Simulation summary

At the r2SCAN level, an In atom (bonded to 5 O; 2.79 Å from the defect) at interstitial H (charge -1; as a hydroxyl; nearest metals Ga at 2.3 Å, Zn at 2.6 Å, Ga at 2.6 Å, In at 2.8 Å and In at 2.8 Å) in amorphous In-Ga-Zn-O (In:Ga:Zn = 2:1:3) (remark: such values missed their lab check, which had only other elements; a learned potential made the glass; metals trap two of the electrons, and in HSE06 such forms are almost never as stable as charge +1; includes a lasting rearrangement of the glass) shows an indium-115 quadrupolar coupling C_Q of 210 MHz and an electric-field-gradient (EFG) asymmetry η of 0.69. According to PBEsol on HSE06 geometries, the complex formed by B substituting for C and Mg substituting for Si (B_C–Mg_Si) in 4H-silicon carbide in #186 (4H polytype, charge -2, spin 1/2, on the quasi-cubic site of C and the quasi-cubic site of Si, about C3v symmetry, nucleus: Si with 1 B at 1.89 Å and 3 C at 1.89 to 1.92 Å, 1.89 Å from the atom with the most spin, mean of 3 alike) has a Voronoi spin population of the atom of 0.021 electrons. At the HSE06 ΔSCF on r2SCAN+rVV10 geometries level, a surface Zr atom (bonded to 6 O, and to O of the adsorbate; 1.1 Å below the adsorbate-free surface's top heavy atom) beside reacted SOCl2 (split into ClOS (on O and Zr) and Cl (on Zr)) on pristine monoclinic ZrO2(-111) (coverage 0.75 per nm²) (remark: its lab check passed, but had no case like this; its calibration, in a metal, may not carry over; other products may be lower; less sure for a transition metal in a compound) shows a BE(Zr 3d5/2) relative to E_vac of the surface prior to adsorption (single-line experimental calibration) of 186.99 eV. At the r2SCAN with semicore states level, a Ga atom (bonded to 6 O at 1.86 to 2.21 Å) in indium gallium oxide (amorphous, 1 In per 1 Ga) (defect-free, quenched sample 6) (remark: such values missed their lab check; a learned potential made the glass) shows a C_Q(⁷¹Ga) of -23.6 MHz. According to r2SCAN on r2SCAN+rVV10 geometries, a surface Hf atom (bonded to 5 O and N, and to O of the adsorbate; 1.1 Å below the adsorbate-free surface's top heavy atom) beside intact adsorbed hexafluoroacetylacetone (enol) on aminated (001) surface of monoclinic HfO2 with 3.8 bridging NH2 and 3.8 bridging OH groups per nm² (coverage 0.95 per nm²) (remark: the surface is metastable, as it has a lower form; at best metastable, as a reacted form is lower; a bond of the surface opens) has a ground-state partial charge on Hf from Bader analysis of 2.62 e and a final-state partial charge on Hf from Bader analysis, including the charge of the core hole of 2.75 e. At the HSE06 level, the complex formed by Li substituting for Mg and N substituting for O (Li_Mg–N_O) in MgO (magnesium oxide) (in its lowest form at each charge) (remark: an unsure charge correction; not checked against measurements) shows a relaxation volume in charge state +3 with the Fermi level at the valence band maximum of 15.5 Å³ and a defect relaxation volume in charge state +3 at EF = E_CBM of 46.5 Å³. At the r2SCAN with a full core hole level, the mean spectrum of 8 random O atoms in amorphous Ga-Zn oxide (Ga:Zn = 1:2) (defect-free, quenched sample 2, 1 eV broadening, energy scale calibrated to ZnO's measured peak) (remark: such values missed their lab check; a learned potential made the glass) shows a rising-edge energy at 0.25 Mb in the O K-edge absorption spectrum of 532.37 eV, an O K-edge XAS centroid (528–548 eV) of 538.64 eV and an E_peak of the O K-edge absorption (single peak) of 534.5 eV. According to HSE06 on r2SCAN+rVV10 geometries, polar o-Hf0.5Zr0.5O2 with 3.12% of the cations replaced by Sr and 1.56% of the O sites left vacant as compensation ((001) film at 0% biaxial strain, one quasi-random Zr16Hf15SrO63 cell, uniform polarization reversal with oxygen crossing the cation planes, through Pbcm) has a calculated band gap (at the transition state) of 4.94 eV. According to HSE06, the oxygen vacancy (V_O) with adjacent aluminum-for-hafnium substitution (2 Al for 2 Hf) near the interface of amorphous In2O3 with amorphous HfO2 (2.0 Å into the amorphous HfO2 from interface 1) (remark: one site in one model) has a total spin moment in charge state +1 of 1 μB and a highest Hirshfeld atomic spin density, on O, q = +1 of 0.56 μB. At the harmonic transition-state theory on r2SCAN+rVV10//rev-vdW-DF2 level, the SiH2I2* → SiHI2* + H* elementary reaction on Si-terminated PtSi ((011) facet, axes b < a < c) with an Si precoverage of 15.8 per nm² (1.58 nm² cell) (remark: the same calculation in rev-vdW-DF2 missed its lab check on clean surfaces' barriers; the surface itself rearranges; the layer rearranges into a lower form than its reference; an adsorbed state may be short-lived; the search may have missed a lower arrangement of the layer) shows a 300 °C reverse rate constant per site at unit coverages, log10(k/s⁻¹) of -1.7. At the HSE06 (relaxed in HSE06) + transition-state theory with r2SCAN prefactors level, F-doped amorphous In-Ga-O (one F_O, In:Ga = 1:2) (mean over sites) (remark: a learned potential made the glass; not checked against measurements; a lower hop is often missed; one hop doesn't show how mobile it is) shows a log₁₀(k/s⁻¹) for the lowest-barrier F hop to another site, q = +1, 100 °C of -10.1, a log₁₀(k/s⁻¹) for the lowest-barrier F hop to another site, q = +1, 250 °C of -3.4 and a log₁₀(k/s⁻¹) for the lowest-barrier F hop to another site, q = +1, 400 °C of 0.3. According to PBEsol ΔSCF on r2SCAN+rVV10 geometries, a surface Al atom (bonded to 3 O, and to Cl of the adsorbate; 0.4 Å above the adsorbate-free surface's top heavy atom; Al-O 1.72 to 1.76 Å, Al-adsorbate Cl 2.20 Å) beside intact adsorbed SnCl4 on clean α-Al2O3(0001) surface (coverage 0.73 per nm²) (remark: its lab check passed, but had no case like this; partly dissociated, with a bond stretched by over 18%; its calibration, in a metal, may not carry over; at best metastable, as a reacted form is lower) has a BE(Al 2p3/2) relative to E_vac of the surface prior to adsorption (single-line experimental calibration) of 78.27 eV. According to r2SCAN+rVV10, a surface O atom (bonded to H and Si, and to In of the adsorbate; 0.1 Å above the adsorbate-free surface's top heavy atom) beside intact adsorbed InMe2(OiPr) on hydroxylated α-cristobalite SiO2(101) (single silanols, 4.9 OH/nm²) (coverage 0.61 per nm²) (remark: at best metastable, as a reacted form is lower) has an O–H bond length of 0.97 Å, an O–Si bond length of 1.66 Å and an O–In(ads) bond length of 2.37 Å. At the r2SCAN+rVV10 level, a perovskite cell of 8 BaZrO3 units with 6 of its zirconium atoms replaced by hafnium (one quasi-random cell, stress-free, space group P4/mmm, pseudocubic axes a ≤ b ≤ c) (remark: not checked against measurements) shows a unit-cell dimension a of 4.172 Å, a lattice parameter b of 4.172 Å, a cell parameter along the c axis of 4.172 Å, a cell volume per formula unit of 72.63 Å³ and a mean octahedron–anion–octahedron bond angle of 180.0 degrees. At the PBEsol on HSE06 geometries level, a Si vacancy (charge -1; spin moment 1 μB; 2.9 Å into the Si from the interface; nearest its centre are Si at 1.8 Å, Si at 2.1 Å and Si at 2.2 Å) in a stack of SiO2 on (110)-oriented Si (remark: atoms' shifts narrowly missed their lab check; one small model of the interface) shows an initial-state Si 2p core-electron binding energy shift (ΔCEBE) induced by the defect on one atom lying 3.9 Å from its centre, the highest in value of 3 classes at that radius of -0.09 eV and a defect-induced initial-state ΔEB(Si 2p) for one atom at a distance of 4.0 Å from the defect center of -0.34 eV. According to PBEsol on r2SCAN+rVV10 geometries, a wurtzite Al0.67Sc0.33N(0001) capacitor with short-circuited Pt(111) electrodes (8 cation planes thick, ordered alloy with zigzag chains of the rarer cation, fcc Pt strained to fit the film, abrupt single-domain model, polarized from bottom to top, with one added H atom in the bottom electrode, one per 55 Å², neutral cell) (remark: not checked against measurements) has a formation energy of the added H, relative to H2 at 0 K, uncorrected of 0.17 eV.